Computed values

Ta2O5 [Pmmn], at 10 GPa by r²SCAN (remark: doubtful: it includes the strain energy of another functional's geometry) → enthalpy relative to the I4/mmm structure -458.0 meV/atom